Calculated properties

Compound	System	Method	Remark	Equivalent sphere diameter above which it is more stable than the rutile (P42/mnm) phase (at that phase's density) [nm]
Wulff-shaped particle of brookite (Pbca) TiO2	with water at a chemical potential of -1.5 eV from a free molecule's energy at 0 K, from bulk and surface energies alone	one-shot HSE06 on r2SCAN+rVV10 orbitals and geometries	the same calculation in r2SCAN+rVV10 missed its lab check; probably wrong, as the bulk phases come out in the wrong order	3.7